AlRu (space group Pm-3m, cubic), vacancy-assisted Zn migration, substitutional on the Al site, paired with V_Al
functional: PBEsol on r2SCAN geometries
remark: the same calculation in r2SCAN missed its lab check; a structure wasn't relaxed in its final electronic state; an upper bound; the vacancy wasn't relaxed in its final electronic state
diffusion activation energy at constant vacancy concentration: 3.11 eV

Ta2N (space group P-31m), Au migration by the vacancy mechanism, on Ta's site, paired with a vacancy of Ta
functional: RPBE on r2SCAN geometries
remark: the same calculation in r2SCAN missed its lab check
diffusion activation energy at constant vacancy concentration: 3.23 eV

CoSi2 (space group Fm-3m, cubic), vacancy-assisted Mg migration, substitutional on the Si site, paired with V_Si
functional: RPBE on r2SCAN geometries
remark: the same calculation in r2SCAN missed its lab check; an upper bound
diffusion activation energy at constant vacancy concentration: 1.38 eV

NiSi (space group Pnma), Na migration by the vacancy mechanism, on Si's site, paired with a vacancy of Si, axes b < a < c
functional: RPBE on r2SCAN geometries
remark: the same calculation in r2SCAN missed its lab check
diffusion activation energy at constant vacancy concentration: 1.33 eV

WSi2 (space group I4/mmm, tetragonal), vacancy-assisted Mo migration, substitutional on the W site, paired with V_W
functional: PBEsol on r2SCAN geometries
remark: the same calculation in r2SCAN missed its lab check; may not be converged with the cell's size; a structure wasn't relaxed in its final electronic state; an upper bound
diffusion activation energy at constant vacancy concentration: 6.99 eV

MoSi2 (space group I4/mmm), Ag migration by the vacancy mechanism, on Si's site, paired with a vacancy of Si
functional: optB86b-vdW on r2SCAN geometries
remark: the same calculation in r2SCAN missed its lab check; may not be converged with the cell's size
diffusion activation energy at constant vacancy concentration: 0.93 eV

NbN (space group P-6m2, hexagonal), vacancy-assisted Cu migration, substitutional on the N site, paired with V_N
functional: PBEsol on r2SCAN geometries
remark: the same calculation in r2SCAN missed its lab check
diffusion activation energy at constant vacancy concentration: 1.90 eV

W2C (space group P-31m, trigonal), vacancy-assisted Al migration, substitutional on the W site, paired with V_W
functional: PBEsol on r2SCAN geometries
remark: the same calculation in r2SCAN missed its lab check
diffusion activation energy at constant vacancy concentration: 2.69 eV

TaSi2 (space group P6222, hexagonal), vacancy-assisted Pt migration, substitutional on the Ta site, paired with V_Ta
functional: PBEsol on r2SCAN geometries
remark: the same calculation in r2SCAN missed its lab check; an upper bound
diffusion activation energy at constant vacancy concentration: 5.35 eV

NbC (space group Fm-3m, cubic), vacancy-assisted W migration, substitutional on the Nb site, paired with V_Nb
functional: RPBE on r2SCAN geometries
remark: the same calculation in r2SCAN missed its lab check; the ideal crystal is unstable in this method
diffusion activation energy at constant vacancy concentration: 4.32 eV

ZrN (space group Fm-3m, cubic), vacancy-assisted Sn migration, substitutional on the N site, paired with V_N
functional: PBEsol on r2SCAN geometries
remark: the same calculation in r2SCAN missed its lab check
diffusion activation energy at constant vacancy concentration: 3.01 eV

AlNi (space group Pm-3m, cubic), vacancy-assisted Cu migration, substitutional on the Al site, paired with V_Al
functional: r²SCAN
remark: this method missed its lab check
diffusion activation energy at constant vacancy concentration: 2.35 eV

AlTi2C (space group P63/mmc, hexagonal), vacancy-assisted Mo migration, substitutional on the Al site, paired with V_Al
functional: optB86b-vdW on r2SCAN geometries
remark: the same calculation in r2SCAN missed its lab check; an upper bound
diffusion activation energy at constant vacancy concentration: 0.71 eV

WC (space group P-6m2, hexagonal), vacancy-assisted Co migration, substitutional on the W site, paired with V_W
functional: RPBE on r2SCAN geometries
remark: the same calculation in r2SCAN missed its lab check
diffusion activation energy at constant vacancy concentration: 3.03 eV

Mo2N (space group I41/amd), Cu migration by the vacancy mechanism, on Mo's site, paired with a vacancy of Mo
functional: optB86b-vdW on r2SCAN geometries
remark: the same calculation in r2SCAN missed its lab check; the host's order may not be its lowest; the perfect host can distort, which makes this less sure; may not be converged with the cell's size
diffusion activation energy at constant vacancy concentration: 2.79 eV

Nb2N (space group P-31m, trigonal), vacancy-assisted W migration, substitutional on the Nb site, paired with V_Nb
functional: RPBE on r2SCAN geometries
remark: the same calculation in r2SCAN missed its lab check
diffusion activation energy at constant vacancy concentration: 3.25 eV

Ti5Si3 (space group P63/mcm, hexagonal), vacancy-assisted Pt migration, substitutional on the Ti site, paired with V_Ti
functional: r²SCAN
remark: this method missed its lab check; a lower electronic state may exist
diffusion activation energy at constant vacancy concentration: 2.31 eV

Mo2C (space group Pbcn, orthorhombic), vacancy-assisted Ru migration, substituting for Mo, with an Mo vacancy partner, cell setting a < c < b
functional: optB86b-vdW on r2SCAN geometries
remark: the same calculation in r2SCAN missed its lab check; a lower path may be missing
diffusion activation energy at constant vacancy concentration: 2.35 eV

HfN (space group Fm-3m), Au migration by the vacancy mechanism, on Hf's site, paired with a vacancy of Hf
functional: RPBE on r2SCAN geometries
remark: the same calculation in r2SCAN missed its lab check
diffusion activation energy at constant vacancy concentration: 2.92 eV

Ti2CN (space group I41/amd, tetragonal), vacancy-assisted Al migration, atomically ordered alloy, impurity substituting for titanium and paired with a vacant titanium site
functional: r²SCAN
remark: this method missed its lab check
diffusion activation energy at constant vacancy concentration: 4.19 eV

ZrB2 (space group P6/mmm, hexagonal), vacancy-assisted Al migration, substitutional on the Zr site, paired with V_Zr
functional: optB86b-vdW on r2SCAN geometries
remark: the same calculation in r2SCAN missed its lab check; may not be converged with the cell's size
diffusion activation energy at constant vacancy concentration: 4.87 eV

VN (space group P-6m2, hexagonal), vacancy-assisted Cu migration, on the V sublattice, in a pair with one V vacancy
functional: PBEsol on r2SCAN geometries
remark: the same calculation in r2SCAN missed its lab check; a structure wasn't relaxed in its final electronic state
diffusion activation energy at constant vacancy concentration: 2.08 eV

Ti2N (space group P42/mnm), Ru migration by the vacancy mechanism, on Ti's site, paired with a vacancy of Ti
functional: optB86b-vdW on r2SCAN geometries
remark: the same calculation in r2SCAN missed its lab check
diffusion activation energy at constant vacancy concentration: 2.28 eV

Al2Cu (space group I4/mcm, tetragonal), vacancy-assisted Zn migration, substitutional on the Al site, paired with V_Al
functional: r²SCAN
remark: this method missed its lab check
diffusion activation energy at constant vacancy concentration: 0.54 eV